{"compound": "CdMnSSe", "space_group": "#156", "system": "collinear AFM, moments changing sign from one (10-11) plane to the next", "method": "GGA-PBE", "magnetic moment per atom [μB/atom]": 0.00}
{"compound": "Zr2WMoN4", "space_group": "#8", "system": "under biaxial strain of +0.5% in the (001) plane", "method": "r²SCAN", "distance from Zr to its farthest first-shell neighbor [Å]": 2.335, "(001) out-of-plane strain [%]": -0.314}